Calculated properties

Within MACE-MPA-0 (machine-learned potential), HfTiMo2N2 (Imma) is found to have a bulk modulus of 250 GPa.

Within GGA-PBEsol, hexagonal CaPd3Au2 (P6/mmm) is found to have a bulk modulus of 130 GPa.

Within GGA-PBEsol, trigonal BaLaPd2Sb2 (P-3m1) is found to have a bulk modulus of 70 GPa.

Within PET-MAD-S 1.6+D3(BJ) (machine-learned potential), In4GaP5 (I-4) is found to have a bulk modulus of 69 GPa.